Formula & System & Theory & Remark & Result \\
\hline
N vacancy plus F close to the interface between Si3N4 and a polar face of GaN & depth 3.4 Å in a-Si3N4 from interface 1 with the Ga face (0001) of GaN & r2SCAN meta-GGA & one site in one model; not checked against measurements & fluorine binding energy (positive when bound, relative to the free atom) for a charge-conserving reaction at q = 0 5.59 eV; E_bind(F) (relative to the isolated atom, ε_F at the VBM of GaN, positive if exothermic) 6.45 eV; energy gain on capture of a neutral F atom from vacuum (Fermi level at the centre of the GaN gap, positive if exothermic) 5.27 eV; BE w.r.t. free F atom (positive = bound, E_F at GaN CB edge) 5.59 eV \\
N vacancy plus F close to the interface between Si3N4 and a polar face of Al0.25Ga0.75N & depth 3.9 Å in Al0.25Ga0.75N from interface 1 between metal-polar (0001) Al0.25Ga0.75N and Si3N4 & r2SCAN meta-GGA & one site in one model; not checked against measurements & fluorine binding energy (positive when bound, relative to the free atom) for a charge-conserving reaction at q = +2 6.44 eV; fluorine binding energy (positive when bound, relative to the free atom) for a charge-conserving reaction at q = +1 4.27 eV; fluorine binding energy (positive when bound, relative to the free atom) for a charge-conserving reaction at q = 0 4.71 eV; E_bind(F) (relative to the isolated atom, ε_F at the VBM of Al0.25Ga0.75N, positive if exothermic) 6.35 eV; energy gain on capture of a neutral F atom from vacuum (Fermi level at the centre of the Al0.25Ga0.75N gap, positive if exothermic) 5.05 eV; BE w.r.t. free F atom (positive = bound, E_F at Al0.25Ga0.75N CB edge) 4.50 eV \\
an O vacancy with added F near the interface of HfO2 on Si(001) & 6.5 Å into the amorphous HfO2 from interface 1, the upper (001) face of Si against HfO2 & r2SCAN meta-GGA & one site in one model; a lower structure may be missing; not checked against measurements & energy required to remove F as a free atom with E_F at the top of the Si valence band 6.31 eV; binding energy referenced to a single F atom in vacuum (Fermi level midway between the Si VBM and CBM, positive for exothermic binding) 6.69 eV \\
vacancy on an O site with F incorporated, near the interface of Al2O3 on GaAs(001) with Ga termination & 0.1 Å into the amorphous Al2O3 from interface 1, the upper cation-terminated (001) face of GaAs against Al2O3 & HISS & one site in one model; includes a wider rearrangement of the stack; a lower structure may be missing; not checked against measurements & E_bind(F) (relative to the isolated atom, ε_F at the VBM of GaAs, positive if exothermic) 3.73 eV; energy gain on capture of a neutral F atom from vacuum (Fermi level at the centre of the GaAs gap, positive if exothermic) 4.54 eV \\
N-vacancy–F complex near the interface of h-BN on a single WSe2 layer & 1.9 Å into the h-BN from interface 1 & r2SCAN+rVV10 & one site in one model; includes a wider rearrangement of the stack; its depth differs with its charge; not checked against measurements & fluorine binding energy (positive when bound, relative to the free atom) for a charge-conserving reaction at q = 0 6.10 eV; energy to remove the bound F as a free atom, with E_F at the VBM of monolayer WSe2 4.67 eV; binding energy (positive if bound) relative to a free F atom, Fermi level at mid-gap of monolayer WSe2 5.37 eV; ΔE_b (positive if bound) vs. a free F atom, E_F = E_c of monolayer WSe2 6.08 eV \\
N_O with added F near the a-Al2O3/a-InGaZnO4 interface & at a depth of 0.2 Å in amorphous InGaZnO4 from interface 1 & HISS & one site in one model; includes a wider rearrangement of the stack; its depth differs with its charge; an unsure charge correction; not checked against measurements & fluorine binding energy (positive when bound, relative to the free atom) for a charge-conserving reaction at q = +5 2.66 eV \\
Sn on Ga's site with added F near the interface of amorphous HfO2 on amorphous InGaZnO4 & 6.2 Å into the amorphous InGaZnO4 from interface 1 & HISS & one site in one model; not checked against measurements & detachment energy of fluorine as a free atom when the Fermi level lies at the valence band edge of amorphous InGaZnO4 0.38 eV; E_bind of F (isolated-atom reference, positive = stable against loss of the atom), E_F at mid-gap of amorphous InGaZnO4 2.16 eV; binding energy of F relative to a free F atom (positive if bound), Fermi level at the CBM of amorphous InGaZnO4 3.93 eV \\
C_O with added F near the a-SiO2/a-InGaZnO4 interface & at a depth of 5.4 Å in amorphous InGaZnO4 from interface 1 & r2SCAN meta-GGA & one site in one model; includes a wider rearrangement of the stack; an unsure charge correction; not checked against measurements & fluorine binding energy (positive when bound, relative to the free atom) for a charge-conserving reaction at q = +3 5.87 eV \\